Calculated properties

Q: What does ωB97M-V/SMD//B3LYP-D4 give for the intermediate species in Si–O bond rupture via F⁻ attack on Si(OSiH3)(OH)2-OSiH3 (a molecular model of SiO2) in aqueous medium (2 further explicit waters, etchant at 1 mol/L, associative path; at this point: adduct)?
A: The Wiberg bond index of the Si–O bond to the leaving group is 0.53, the partial charge on the central Si from IAO population analysis is 1.90 e, the IAO-derived partial atomic charge on the O being displaced is -1.02 e and the Wiberg bond index (WBI) for the new Si-F bond is 0.46.

Q: What does HSE06 on r2SCAN geometries give for an O atom (bonded to 2 In and 2 Zn; 3.03 Å from the defect) at an O vacancy (charge +2; the missing O was bonded to 3 In; nearest metals In at 2.1 Å, In at 2.5 Å, In at 2.8 Å, Zn at 3.0 Å and Zn at 3.3 Å) in a-In-Zn-O (cation ratio In:Zn = 2:1) (remark: such values missed their lab check; a learned potential made the glass; includes a lasting rearrangement of the glass)?
A: The ¹⁷O quadrupole coupling C_Q (eQV_zz/h) is 3.63 MHz.

Task: estimate the LAK on r2SCAN geometries result for an O atom (bonded to 3 In and 1 Zn; 2.88 Å from the defect) at an O vacancy holding two H (charge +2; as one H on metal and a hydroxyl; the missing O was bonded to 2 In, 1 Ga and 1 Zn; nearest metals Zn at 1.8 Å, Ga at 1.9 Å, In at 2.8 Å, In at 2.8 Å and In at 3.2 Å) in amorphous phase of In-Ga-Zn-O with 3:2:1 cation stoichiometry (remark: such values missed their lab check; a learned potential made the glass; the sign means little, as η is near 1).
Answer: ¹⁷O quadrupole coupling C_Q (eQV_zz/h) 1.78 MHz

Q: What does r2SCAN-D4//ωB97X-D3(BJ) give for the gas-phase protolysis ScCp2Cl + HCl → ScCpCl2 + CpH (remark: the same calculation in ωB97M-V missed its lab check on activation energies; the saddle lies below the separated products)?
A: The 298 K activation enthalpy for the singlet channel measured from the separated-reactant asymptote is -17.5 kJ/mol.

Q: What does HSE06 hybrid DFT give for palladium at the aluminum position in AlN (spin-polarized, total moment 2 μB at charge state -1 and 1 μB at charge state -2) (remark: such energies were too low in their lab check)?
A: The vertical emission energy for radiative electron capture at charge state -1 is 1.46 eV, the optical ionization energy (vertical) for electron detrapping from charge -2 is 2.75 eV, the vertical emission energy for recombination of a valence band hole with the defect in charge state -2 is 2.85 eV and the E_abs for hole photoemission to the valence band from q = -1 (vertical) is 4.13 eV.

Task: estimate the r2SCAN+rVV10 on r2SCAN geometries result for interstitial Ir in amorphous GeSe (q = +1, E_F = E_g/2 above the VBM, average of the lowest-energy sites of all cells) (remark: not checked against measurements; a learned potential made the glass).
Answer: E_sol vs. bulk Ir -0.67 eV and solution energy relative to a free Ir atom -8.25 eV

Q: What does HSE06 ΔSCF on r2SCAN geometries give for zinc at the copper position in cuprite (Cu2O) (charge -1, atom: Cu with 2 O at 1.89 Å and 1 Zn at 2.48 Å, 2.5 Å from the defect) (remark: such values missed their lab check, which had only other elements; less sure, as charge may have moved towards the hole)?
A: The ΔE_B(Cu 2p) relative to the perfect crystal is -1.41 eV.

Q: What does r2SCAN meta-GGA give for an O vacancy holding one H in amorphous Ga-Sn oxide (Ga:Sn = 1:1) (Fermi level at the conduction band minimum, against ½O2 and ½H2) (remark: a learned potential made the glass; not checked against measurements; some of its traps are shallow in r2SCAN, and may ionise in a larger cell; at some sites another trap is over 1 eV lower)?
A: The σ of the defect formation energy E^f over all sampled sites for q = -1 is 0.65 eV.

Task: estimate the r2SCAN meta-GGA result for in-plane S diffusion at the Cu(111)/TiN(111) coincidence interface (N-terminated TiN) (4:3 lattice match, 30° rotation, strains of -2.4% and -2.4% in TiN) (remark: this method missed its lab check; an idealized interface).
Answer: E_seg relative to the most stable bulk Cu site (negative = bound) -0.12 eV

Q: What does r2SCAN meta-GGA give for In at the Σ5 (001) twist GB in bcc Mo (A = 0.99 nm² per solute) (remark: this method missed its lab check)?
A: The min E_seg vs. substitutional solute in bulk Mo (E_seg < 0: segregation favored) is -0.75 eV.

Task: estimate the HSE06 on r2SCAN geometries result for an O atom (bonded to 1 In, 1 Ga and 2 Zn; 3.44 Å from the defect) at interstitial H (charge -1; as a hydroxyl; nearest metals Zn at 2.3 Å, Zn at 2.3 Å, Zn at 2.5 Å, Zn at 2.6 Å and Zn at 2.8 Å) in amorphous phase of In-Ga-Zn-O with 2:1:3 cation stoichiometry (remark: such values missed their lab check; a learned potential made the glass; metals trap two of the electrons, and in HSE06 such forms are almost never as stable as charge +1; includes a lasting rearrangement of the glass).
Answer: ¹⁷O quadrupole coupling C_Q (eQV_zz/h) 2.39 MHz

Q: What does HSE06 ΔSCF give for an O atom (bonded to 4 Hf at 2.02 to 2.19 Å; 1.9 Å from the defect's centre; 1.6 Å into the amorphous HfO2 from the interface) at an O vacancy (charge +2; 0.5 Å into the amorphous HfO2 from the interface) in a stack of a-HfO2-coated a-Al2O3 (remark: atoms' shifts narrowly missed their lab check; one small model of the interface; includes a wider rearrangement of the stack; atoms move off their sites)?
A: The O 1s binding energy shift with respect to the same atom without the defect is 0.78 eV.

Task: estimate the LAK on r2SCAN+rVV10 geometries result for Cl-doped HfS2 (P3̅m1), 5.56% Cl_S, 1.7×10²¹ cm⁻³ (layered bulk crystal, periodic neutral dopants, pristine r2SCAN+rVV10 cell, no SOC) (remark: the same calculation in HSE06 missed its lab check).
Answer: Drude effective mass of the dopant-free host with as many conduction electrons, modelled with rigid bands 0.752 mₑ and bare plasma frequency ω_p of the pristine host under rigid-band n-type doping to the same carrier density 1.74 eV

Q: What does optB88-vdW//rev-vdW-DF2 give for the elementary step Al(CH3)3F* → Al(CH3)3* + F* on D0₂₃-type ZrAl3(110) with Al termination (remark: this method puts whole depositions too far uphill)?
A: The surface reaction energy ΔE, each adsorbate in its own cell is -0.12 eV.

Q: What does r2SCAN meta-GGA give for an In atom (bonded to 6 O; 3.74 Å from the defect) at an O vacancy (charge +2; the missing O was bonded to 2 In and 2 Ga; nearest metals Ga at 2.4 Å, In at 2.5 Å, Ga at 2.6 Å, In at 2.9 Å and In at 3.6 Å) in amorphous phase of In-Ga-Zn-O with 2:3:1 cation stoichiometry (remark: not checked against measurements; a learned potential made the glass; without the cell's charged background, about 0.2 eV higher per unit of positive charge; with the core hole its sign may differ)?
A: The initial-state In 1s core-level binding energy shift relative to the In average in the defect-free film is 0.31 eV and the In 1s BE shift (initial state only, same atom, defective minus pristine) is 0.20 eV.

Task: estimate the PBEsol ΔSCF on r2SCAN+rVV10 geometries result for a surface Hf atom (bonded to 6 O; 0.8 Å below the adsorbate-free surface's top heavy atom) beside intact adsorbed AlMe2Cl on clean m-HfO2(001) (areal coverage of 0.95 per square nanometer) (remark: its lab check passed, but had no case like this; the surface is metastable, as it has a lower form; its calibration, in a metal, may not carry over; a bond of the surface opens; less sure for a transition metal in a compound).
Answer: E_B(Hf 4f7/2) (adsorbate-free surface E_vac = 0, calibrated to one experimental line) 21.77 eV